DFT results

Within HSE, Hf_Zr in AgPdZr (space group No. 129) (substitution level 1/8) is found to have a density of states within about 0.4 eV of the Fermi energy of 0.459 states/eV per atom.
Pb substituting for Sn (next to 8 In and 4 Sn) in In4Sn5 (space group I4/mmm) (1 in 15) was studied in r²SCAN (remark: doubtful), where its density of states within about 0.4 eV of the Fermi energy equals 0.446 states/eV per atom.
C4OZr5 (space group No. 12) was studied in HSE12s, where its density of states within about 0.4 eV of the Fermi energy equals 0.247 states/eV per atom.
Within LDA, Ga_Zn in LaPt2Zn2 (space group No. 139) (dopant: Ga, 25%) is found to have a density of states within about 0.4 eV of the Fermi energy of 0.503 states/eV per atom.